BeMgCd2Te4 [P-42m], +1.6% biaxial strain in the (001) plane, other dimensions held; DD-r2SCANH; calculated smallest direct gap 2.614 eV
NaBiSn2O6 [R3]; MGGAC; hole mass (harmonic mean over directions) 1.726 m_e